Simulation summary

Crystal	Case	Functional	Remark	Result
bare NiAl(110)	surface Ni atom (bonded to 6 Al and 4 Ni, and to C of the adsorbate; level with the adsorbate-free surface's top heavy atom) beside intact adsorbed hexafluoroacetylacetone (enol), coverage 1.08 per nm²	RPBE ΔSCF on r²SCAN+rVV10 geometries	its lab check passed, but had no case like this	binding energy E$_b$ of the nickel 2p3/2 level with respect to the Fermi energy after calibration to one experimental line 852.92 eV; ΔE$_B$(Ni 2p3/2) relative to the substrate line 0.04 eV
clean (010) face of orthorhombic NiSi (Pnma, shortest axis b)	surface Ni atom (bonded to H and 5 Si, and to Si of the adsorbate; 0.2 Å above the adsorbate-free surface's top heavy atom) beside intact adsorbed SiH3, adsorption density 0.89 nm⁻²	RPBE ΔSCF on r²SCAN+rVV10 geometries	its lab check passed, but had no case like this; the thin slab distorts; the surface is metastable, as it has a lower form; its calibration, in a metal, may not carry over; at best metastable, as a reacted form is lower	binding energy E$_b$ of the nickel 2p3/2 level with respect to the Fermi energy after calibration to one experimental line 853.14 eV